{"formula": "intermetallic SrMgAuAg", "sg": "R3m, #160", "xc": "PET-OMAD-S (machine-learned potential)", "GH [GPa]": 22.46, "aggregate Young's modulus Y (VRH) [GPa]": 56.99, "elastic constant C11 [GPa]": 89.16, "elastic constant C12 [GPa]": 38.53, "elastic constant C13 [GPa]": 18.73, "elastic constant C33 [GPa]": 56.28}